a (110) superlattice of rutile TiO2 and ZrO2, 1 and 1 cation planes in turn, stress-free, space group Pc, the ideal rutile cell's axes a ≤ b by LDA (remark: the same calculation in PBEsol on the r2SCAN+rVV10 structure missed its lab check) → electronic dielectric constant along a 5.66, high-frequency dielectric constant along b 5.66, cc component of the high-frequency dielectric tensor ε_∞ 6.50
rutile modification of TiO2, (100) film strained 25% of the way to the lattice of IrO2, space group P42/mnm, the ideal rutile cell's axes by PBEsol on r2SCAN+rVV10 geometries (remark: this method missed its lab check; its symmetry isn't settled) → electronic dielectric constant along a 7.58, high-frequency dielectric constant along b 7.57, cc component of the high-frequency dielectric tensor ε_∞ 8.89
anatase TiO2 with 1 Mg for Ti and 2 interstitial H in 16 formula units, lowest arrangement found, stress-free, space group P1, the ideal anatase cell's axes a ≤ b by LDA (remark: the same calculation in PBEsol on the r2SCAN+rVV10 structure missed its lab check) → electronic dielectric constant along a 6.52, high-frequency dielectric constant along b 6.54, cc component of the high-frequency dielectric tensor ε_∞ 5.85
rutile TiO2 with 2 Al for Ti and 1 O vacancy in 16 formula units, lowest arrangement found, (101) film at 0% biaxial strain, space group Cm, the ideal rutile cell's axes by PBEsol (remark: the same calculation in PBEsol on the r2SCAN+rVV10 structure missed its lab check; functionals give different space groups; for one orientation of the dopants) → electronic dielectric constant along a 6.16, high-frequency dielectric constant along b 6.16, cc component of the high-frequency dielectric tensor ε_∞ 7.56
rutile TiO2 with 2 B for Ti and 1 O vacancy in 8 formula units, lowest arrangement found, stress-free, space group P1, the ideal rutile cell's axes a ≤ b by PBEsol on r2SCAN+rVV10 geometries (remark: this method missed its lab check; the rutile cell is probably only metastable) → electronic dielectric constant along a 5.18, high-frequency dielectric constant along b 4.98, cc component of the high-frequency dielectric tensor ε_∞ 6.49
anatase-structured TiO2, (101) film at +0.5% biaxial strain, space group C2/m, the ideal anatase cell's axes by PBEsol on r2SCAN+rVV10 geometries (remark: this method missed its lab check) → electronic dielectric constant along a 6.92, high-frequency dielectric constant along b 6.83, cc component of the high-frequency dielectric tensor ε_∞ 6.30
perovskite-phase SrTiO3 with Zr occupying 1 of the Ti sites in 4 formula units, (110) film clamped to the lattice of SrRuO3, space group P1, pseudocubic axes a ≤ b by PBEsol on r2SCAN+rVV10 geometries (remark: this method missed its lab check; for one orientation of the dopants) → electronic dielectric constant along a 5.65, high-frequency dielectric constant along b 5.65, cc component of the high-frequency dielectric tensor ε_∞ 5.68
RP Ba4Sn3O10, stress-free, space group I4/mmm, the ideal Ruddlesden-Popper cell's axes a ≤ b by PBEsol (remark: the same calculation in PBEsol on the r2SCAN+rVV10 structure missed its lab check) → electronic dielectric constant along a 4.67, high-frequency dielectric constant along b 4.67, cc component of the high-frequency dielectric tensor ε_∞ 4.71